We ran r²SCAN on an O atom (bonded to 1 In, 1 Ga and 1 Zn; 3.32 Å from the defect) at an O vacancy (charge 0; the missing O was bonded to 1 In and 3 Zn; nearest metals Zn at 1.7 Å, Zn at 1.9 Å, In at 2.0 Å, Zn at 2.5 Å and Ga at 3.5 Å) in a-InGaZnO4 (remark: not checked against measurements; a learned potential made the glass; it may ionize in a larger cell; with the core hole its sign may differ) and found that its initial-state O 1s binding-energy shift (relative to its element's mean in the defect-free film) is -0.22 eV and its initial-state O 1s binding-energy shift (relative to the same atom without the defect) is 0.02 eV.

We ran r²SCAN on an O atom (bonded to 2 In and 1 Ga; to 3 In and 1 Ga without the defect; 2.64 Å from the defect) at an O vacancy (charge +2; the missing O was bonded to 3 In and 1 Ga; nearest metals In at 2.2 Å, Ga at 2.3 Å, In at 2.5 Å, In at 2.6 Å and Ga at 3.8 Å) in a-InGaO (In:Ga = 1:1) (remark: not checked against measurements; a learned potential made the glass; without the cell's charged background, about 0.2 eV higher per unit of positive charge; with the core hole its sign may differ) and found that its initial-state O 1s binding-energy shift (relative to its element's mean in the defect-free film) is -0.03 eV and its initial-state O 1s binding-energy shift (relative to the same atom without the defect) is 0.20 eV.

We ran r²SCAN on an O atom (bonded to 3 In; 3.92 Å from the defect) at an O vacancy (charge +2; the missing O was bonded to 1 In and 2 Ga; nearest metals Ga at 2.1 Å, In at 2.3 Å, Ga at 2.8 Å, In at 3.4 Å and Ga at 3.4 Å) in a-InGaO (In:Ga = 3:1) (remark: not checked against measurements; a learned potential made the glass; includes a lasting rearrangement of the glass; without the cell's charged background, about 0.2 eV higher per unit of positive charge; with the core hole its sign may differ) and found that its initial-state O 1s binding-energy shift (relative to its element's mean in the defect-free film) is -0.09 eV and its initial-state O 1s binding-energy shift (relative to the same atom without the defect) is 0.12 eV.

When an O atom (bonded to 3 In and 1 Zn; 2.86 Å from the defect) at an O vacancy (charge +2; the missing O was bonded to 2 In and 1 Zn; nearest metals In at 2.1 Å, Zn at 2.2 Å, In at 2.3 Å, Zn at 2.9 Å and In at 2.9 Å) in a-InZnO (In:Zn = 1:1) is calculated with r²SCAN (remark: not checked against measurements; a learned potential made the glass; without the cell's charged background, about 0.2 eV higher per unit of positive charge; with the core hole its sign may differ), the initial-state O 1s binding-energy shift (relative to its element's mean in the defect-free film) is 0.27 eV and the initial-state O 1s binding-energy shift (relative to the same atom without the defect) is 0.20 eV.

We ran r²SCAN on an O atom (bonded to 2 In and 2 Zn; 3.94 Å from the defect) at an O vacancy holding two H (charge +2; as one H on metal and a hydroxyl; the missing O was bonded to 3 In; nearest metals In at 1.9 Å, In at 2.1 Å, In at 2.3 Å, In at 3.1 Å and Ga at 3.3 Å) in amorphous 2:1:1 indium-gallium-zinc oxide (remark: not checked against measurements; a learned potential made the glass; without the cell's charged background, about 0.2 eV higher per unit of positive charge; with the core hole its sign may differ) and found that its initial-state O 1s binding-energy shift (relative to its element's mean in the defect-free film) is 0.89 eV and its initial-state O 1s binding-energy shift (relative to the same atom without the defect) is 0.04 eV.

We ran r²SCAN on an O atom (bonded to 3 In and 1 Ga; 2.57 Å from the defect) at an O vacancy holding two H (charge 0; as two H on metals; the missing O was bonded to 4 In; nearest metals In at 2.1 Å, In at 2.2 Å, In at 2.6 Å, In at 2.6 Å and In at 3.5 Å) in a-InGaO (In:Ga = 2:1) (remark: not checked against measurements; a learned potential made the glass; with the core hole its sign may differ) and found that its initial-state O 1s binding-energy shift (relative to its element's mean in the defect-free film) is 0.40 eV and its initial-state O 1s binding-energy shift (relative to the same atom without the defect) is 0.42 eV.

We ran r²SCAN on an O atom (bonded to 3 Ga; 3.38 Å from the defect) at interstitial H (charge +1; as a hydroxyl; nearest metals Ga at 2.3 Å, Ga at 2.3 Å, Ga at 2.8 Å, Ga at 2.8 Å and Ga at 3.2 Å) in amorphous Ga2O3 (remark: not checked against measurements; a learned potential made the glass; without the cell's charged background, about 0.2 eV higher per unit of positive charge; with the core hole its sign may differ) and found that its initial-state O 1s binding-energy shift (relative to its element's mean in the defect-free film) is 0.41 eV and its initial-state O 1s binding-energy shift (relative to the same atom without the defect) is 0.10 eV.

When an O atom (bonded to 2 In and 2 Zn; 3.06 Å from the defect) at an O vacancy (charge +2; the missing O was bonded to 1 In and 3 Zn; nearest metals In at 1.6 Å, Zn at 2.5 Å, Zn at 2.5 Å, Zn at 2.7 Å and Ga at 3.0 Å) in amorphous In-Ga-Zn oxide (In:Ga:Zn = 1:1:4) is calculated with r²SCAN (remark: not checked against measurements; a learned potential made the glass; without the cell's charged background, about 0.2 eV higher per unit of positive charge; with the core hole its sign may differ), the initial-state O 1s binding-energy shift (relative to its element's mean in the defect-free film) is 0.18 eV and the initial-state O 1s binding-energy shift (relative to the same atom without the defect) is 0.15 eV.

When an O atom (bonded to 1 Ga and 2 Zn; 3.94 Å from the defect) at interstitial H (charge +1; as a hydroxyl; nearest metals Zn at 2.4 Å, Zn at 2.6 Å, Zn at 2.6 Å, Zn at 2.6 Å and Zn at 2.7 Å) in a-GaZnO (Ga:Zn = 1:5) is calculated with r²SCAN (remark: not checked against measurements; a learned potential made the glass; without the cell's charged background, about 0.2 eV higher per unit of positive charge; with the core hole its sign may differ), the initial-state O 1s binding-energy shift (relative to its element's mean in the defect-free film) is -0.31 eV and the initial-state O 1s binding-energy shift (relative to the same atom without the defect) is 0.10 eV.

When an O atom (bonded to 3 In and 1 Ga; 3.41 Å from the defect) at an O vacancy (charge 0; the missing O was bonded to 4 In; nearest metals In at 2.0 Å, In at 2.0 Å, In at 2.5 Å, In at 3.0 Å and Zn at 3.4 Å) in amorphous 10:1:1 indium-gallium-zinc oxide is calculated with r²SCAN (remark: not checked against measurements; a learned potential made the glass; it may ionize in a larger cell; with the core hole its sign may differ), the initial-state O 1s binding-energy shift (relative to its element's mean in the defect-free film) is -0.23 eV and the initial-state O 1s binding-energy shift (relative to the same atom without the defect) is -0.01 eV.

When an O atom (bonded to 1 In and 2 Ga; 2.17 Å from the defect) at an O vacancy (charge +2; the missing O was bonded to 4 Ga; nearest metals Ga at 2.2 Å, Ga at 2.2 Å, Ga at 2.5 Å, Ga at 2.7 Å and Ga at 3.5 Å) in a-InGaO (In:Ga = 1:5) is calculated with r²SCAN (remark: not checked against measurements; a learned potential made the glass; without the cell's charged background, about 0.2 eV higher per unit of positive charge; with the core hole its sign may differ), the initial-state O 1s binding-energy shift (relative to its element's mean in the defect-free film) is 0.38 eV and the initial-state O 1s binding-energy shift (relative to the same atom without the defect) is 0.87 eV.

We ran r²SCAN on an O atom (bonded to 4 In; 3.50 Å from the defect) at interstitial H (charge -1; as a hydroxyl; nearest metals In at 2.6 Å, In at 2.7 Å, In at 2.8 Å, In at 2.9 Å and In at 2.9 Å) in a-InZnO (In:Zn = 5:1) (remark: not checked against measurements; a learned potential made the glass; it may ionize in a larger cell; metals trap two of the electrons, and in HSE06 such forms are almost never as stable as charge +1; includes a lasting rearrangement of the glass; without the cell's charged background, about 0.2 eV higher per unit of positive charge; with the core hole its sign may differ) and found that its initial-state O 1s binding-energy shift (relative to its element's mean in the defect-free film) is 0.70 eV and its initial-state O 1s binding-energy shift (relative to the same atom without the defect) is 0.09 eV.

When an O atom (bonded to 1 In, 1 Ga and 2 Zn; 3.32 Å from the defect) at interstitial H (charge +1; as a hydroxyl; nearest metals Zn at 2.5 Å, Zn at 2.6 Å, In at 2.7 Å, In at 2.8 Å and Ga at 2.9 Å) in amorphous 1:1:2 indium-gallium-zinc oxide is calculated with r²SCAN (remark: not checked against measurements; a learned potential made the glass; includes a lasting rearrangement of the glass; without the cell's charged background, about 0.2 eV higher per unit of positive charge; with the core hole its sign may differ), the initial-state O 1s binding-energy shift (relative to its element's mean in the defect-free film) is 0.05 eV and the initial-state O 1s binding-energy shift (relative to the same atom without the defect) is -0.03 eV.

When an O atom (bonded to 3 Ga; 2.94 Å from the defect) at interstitial H (charge -1; as a hydroxyl; nearest metals Ga at 2.4 Å, Zn at 2.4 Å, Ga at 2.7 Å, Ga at 2.9 Å and Ga at 2.9 Å) in amorphous Ga-Zn oxide (Ga:Zn = 2:1) is calculated with r²SCAN (remark: not checked against measurements; a learned potential made the glass; metals trap two of the electrons, and in HSE06 such forms are almost never as stable as charge +1; includes a lasting rearrangement of the glass; without the cell's charged background, about 0.2 eV higher per unit of positive charge; with the core hole its sign may differ), the initial-state O 1s binding-energy shift (relative to its element's mean in the defect-free film) is 0.00 eV and the initial-state O 1s binding-energy shift (relative to the same atom without the defect) is -0.57 eV.

We ran r²SCAN on an O atom (bonded to 2 In and 2 Zn; 2.58 Å from the defect) at an O vacancy holding one H (charge +1; as H on metal; the missing O was bonded to 3 In and 1 Ga; nearest metals In at 2.0 Å, In at 2.2 Å, In at 2.3 Å, Ga at 2.8 Å and Zn at 3.2 Å) in amorphous 3:1:2 indium-gallium-zinc oxide (remark: not checked against measurements; a learned potential made the glass; without the cell's charged background, about 0.2 eV higher per unit of positive charge; with the core hole its sign may differ) and found that its initial-state O 1s binding-energy shift (relative to its element's mean in the defect-free film) is 0.47 eV and its initial-state O 1s binding-energy shift (relative to the same atom without the defect) is 0.14 eV.

When an O atom (bonded to 2 In and 2 Zn; 3.59 Å from the defect) at interstitial H (charge -1; as H on metal; nearest metals Zn at 1.8 Å, In at 1.9 Å, Zn at 2.8 Å, Ga at 3.0 Å and Zn at 3.2 Å) in amorphous 1:2:1 indium-gallium-zinc oxide is calculated with r²SCAN (remark: not checked against measurements; a learned potential made the glass; usually not the lowest form at this charge; includes a lasting rearrangement of the glass; without the cell's charged background, about 0.2 eV higher per unit of positive charge; with the core hole its sign may differ), the initial-state O 1s binding-energy shift (relative to its element's mean in the defect-free film) is -0.04 eV and the initial-state O 1s binding-energy shift (relative to the same atom without the defect) is -0.10 eV.

We ran r²SCAN on an O atom (bonded to 2 Ga and 2 Zn; 3.45 Å from the defect) at interstitial H (charge -1; as a hydroxyl; nearest metals Zn at 2.3 Å, Zn at 2.4 Å, Ga at 2.4 Å, Zn at 2.7 Å and Zn at 2.9 Å) in amorphous In-Ga-Zn oxide (In:Ga:Zn = 1:3:6) (remark: not checked against measurements; a learned potential made the glass; metals trap two of the electrons, and in HSE06 such forms are almost never as stable as charge +1; without the cell's charged background, about 0.2 eV higher per unit of positive charge; with the core hole its sign may differ) and found that its initial-state O 1s binding-energy shift (relative to its element's mean in the defect-free film) is 0.54 eV and its initial-state O 1s binding-energy shift (relative to the same atom without the defect) is 0.14 eV.

When an O atom (bonded to 2 In and 1 Ga; to 3 In and 1 Ga without the defect; 2.41 Å from the defect) at an O vacancy (charge +2; the missing O was bonded to 4 In; nearest metals In at 2.4 Å, Ga at 2.4 Å, In at 2.6 Å, In at 2.7 Å and In at 2.7 Å) in amorphous 3:1:1 indium-gallium-zinc oxide is calculated with r²SCAN (remark: not checked against measurements; a learned potential made the glass; the structure isn't a minimum in HSE06; without the cell's charged background, about 0.2 eV higher per unit of positive charge; with the core hole its sign may differ), the initial-state O 1s binding-energy shift (relative to its element's mean in the defect-free film) is 0.34 eV and the initial-state O 1s binding-energy shift (relative to the same atom without the defect) is 0.35 eV.

We ran r²SCAN on an O atom (bonded to 3 In; 3.19 Å from the defect) at interstitial H (charge +1; as a hydroxyl; nearest metals Zn at 2.4 Å, In at 2.6 Å, Ga at 2.6 Å, In at 2.8 Å and In at 3.1 Å) in amorphous 5:1:3 indium-gallium-zinc oxide (remark: not checked against measurements; a learned potential made the glass; without the cell's charged background, about 0.2 eV higher per unit of positive charge; with the core hole its sign may differ) and found that its initial-state O 1s binding-energy shift (relative to its element's mean in the defect-free film) is -0.42 eV and its initial-state O 1s binding-energy shift (relative to the same atom without the defect) is 0.10 eV.

We ran r²SCAN on an O atom (neighbours Zn at 1.93 Å (which has 4 O), Zn at 2.03 Å (4 O), Zn at 2.05 Å (4 O), In at 2.22 Å (6 O)) in a-InZnO (In:Zn = 2:1) (defect-free, melt-quenched sample 1) (remark: not checked against measurements; a learned potential made the glass) and found that its initial-state O 1s binding-energy shift (relative to its element's mean in the defect-free film) is 0.02 eV.

When an O atom (bonded to 3 In and 1 Zn; 3.44 Å from the defect) at an O vacancy holding one H (charge -1; as H on metal; the missing O was bonded to 3 In and 1 Zn; nearest metals In at 1.7 Å, Zn at 2.0 Å, Zn at 2.2 Å, Zn at 2.7 Å and Zn at 3.0 Å) in a-InZnO (In:Zn = 1:3) is calculated with r²SCAN (remark: not checked against measurements; a learned potential made the glass; it may ionize in a larger cell; metals trap two of the electrons, and in HSE06 such forms are almost never as stable as charge +1; without the cell's charged background, about 0.2 eV higher per unit of positive charge; with the core hole its sign may differ), the initial-state O 1s binding-energy shift (relative to its element's mean in the defect-free film) is -0.19 eV and the initial-state O 1s binding-energy shift (relative to the same atom without the defect) is -0.10 eV.

We ran r²SCAN on an O atom (bonded to 3 In and 1 Zn; 2.91 Å from the defect) at interstitial H (charge -1; as a hydroxyl; nearest metals Zn at 2.4 Å, Ga at 2.5 Å, In at 2.7 Å, In at 2.7 Å and In at 2.7 Å) in amorphous 2:1:3 indium-gallium-zinc oxide (remark: not checked against measurements; a learned potential made the glass; metals trap two of the electrons, and in HSE06 such forms are almost never as stable as charge +1; includes a lasting rearrangement of the glass; without the cell's charged background, about 0.2 eV higher per unit of positive charge; with the core hole its sign may differ) and found that its initial-state O 1s binding-energy shift (relative to its element's mean in the defect-free film) is -0.07 eV and its initial-state O 1s binding-energy shift (relative to the same atom without the defect) is 0.04 eV.

When an O atom (bonded to 3 In and 1 Zn; 3.63 Å from the defect) at interstitial H (charge +1; as a hydroxyl; nearest metals Zn at 2.5 Å, In at 2.5 Å, Ga at 2.6 Å, Zn at 2.7 Å and Zn at 3.0 Å) in amorphous In-Ga-Zn oxide (In:Ga:Zn = 5:1:6) is calculated with r²SCAN (remark: not checked against measurements; a learned potential made the glass; includes a lasting rearrangement of the glass; without the cell's charged background, about 0.2 eV higher per unit of positive charge; with the core hole its sign may differ), the initial-state O 1s binding-energy shift (relative to its element's mean in the defect-free film) is -0.08 eV and the initial-state O 1s binding-energy shift (relative to the same atom without the defect) is -0.08 eV.